{"compound": "RbMo3Br7", "space_group": "#9", "method": "r2SCAN+U+rVV10 with independent particles and r2SCAN+U+rVV10's gap, at long wavelengths", "independent-particle birefringence Δn in the long-wavelength limit": 0.033, "n(0) (IPA)": 2.37}
{"compound": "BiSbSeBr", "space_group": "R-3m", "method": "r2SCAN", "volume [Å3/atom]": 33.9}
{"compound": "ZrNbN", "space_group": "#129", "method": "r2SCAN", "Drude plasma frequency calculated with r2SCAN [eV]": 4.86, "r2SCAN resistivity of a square wire of width 8 nm at room temperature [μΩ cm]": 33.3, "r2SCAN electron-phonon resistivity at 77 K in the Ziman approximation [μΩ cm]": 2.54, "Drude relaxation time at room temperature (r2SCAN) [fs]": 8.5, "phonon-limited (1/ρ)(dρ/dT) at room temperature [% per K]": 0.412, "resistivity anisotropy ρ_max/ρ_min (r2SCAN)": 1.49}
{"compound": "Ba2TeO5", "space_group": "#62", "method": "r2SCAN+rVV10", "bulk modulus B0 [GPa]": 96}
{"compound": "Y3MnNi8", "space_group": "R3m", "method": "r2SCAN", "formation enthalpy [eV atom⁻¹]": -0.34}
{"compound": "ScV2O6", "space_group": "Cm", "method": "r2SCAN+U", "calculated Kane energy EP of the lowest direct interband transition [eV]": 0.03, "calculated blueshift of the optical absorption onset from the electronic band gap [eV]": 0.02, "birefringence Δn at 589 nm": 0.185, "index of refraction at 589 nm": 2.56}
{"compound": "double perovskite La2NiTiO6", "method": "r2SCAN+U", "volume [Å3/atom]": 12.2}
{"compound": "Mn2Rh", "space_group": "#63", "method": "Meep, on r2SCAN", "dense-line contrast of the mask [%]": 93.2, "best focus (BF) difference between two pitches on the photomask [nm]": 13.9}
{"compound": "AlTi3N2 MAX phase", "method": "anisotropic Eliashberg theory in r2SCAN", "anisotropic Eliashberg Tc with the r2SCAN functional (incl. SOC correction, if any) [K]": 4.1}
{"compound": "TaNb4Sb4", "space_group": "#87", "method": "r2SCAN+rVV10", "magnetization M [μB/atom]": 0.00}
{"compound": "aluminium niobate (AlNbO4)", "space_group": "#65", "method": "a calculation of effective masses (r2SCAN on HSE06's structure, without spin-orbit coupling)", "electron density-of-states effective mass [mₑ]": 1.20, "DOS effective mass md* for holes [mₑ]": 1.67, "average effective mass of holes [mₑ]": 1.70, "smallest splitting between the lowest and next conduction bands near the conduction band minimum [eV]": 1.65, "lightest principal electron mass [mₑ]": 0.52, "heaviest principal electron mass [mₑ]": 2.38}
{"compound": "Y4PtZn", "space_group": "#216", "system": "(311) face", "method": "r2SCAN", "γ_surf [J/m2]": 1.16}
{"compound": "Sr8Bi5As", "space_group": "#82", "method": "PBEsol", "formation enthalpy [eV atom⁻¹]": -0.95}
{"compound": "kesterite Ag2FeSnS4", "method": "r2SCAN", "remark": "without scattering by spins", "BTE-calculated LTC along the a axis at room temperature using r2SCAN [W m⁻¹ K⁻¹]": 1.03, "lattice thermal conductivity along the b axis at room temperature (BTE, r2SCAN) [W m⁻¹ K⁻¹]": 1.03, "lattice thermal conductivity along the c axis at room temperature (BTE, r2SCAN) [W m⁻¹ K⁻¹]": 1.02, "direction-averaged phonon thermal conductivity of the isotopically pure crystal at room temperature from the Boltzmann transport equation with r2SCAN [W m⁻¹ K⁻¹]": 1.03, "largest eigenvalue of κ_lat (r2SCAN, phonon BTE, T = 300 K) [W m⁻¹ K⁻¹]": 1.03}
{"compound": "NiPd2Te2", "space_group": "#72", "method": "PBEsol", "volume [Å3/atom]": 18.0}
{"compound": "KNa3Hf2O6", "space_group": "P63/mcm", "method": "r2SCAN", "magnetization M [μB/atom]": 0.00}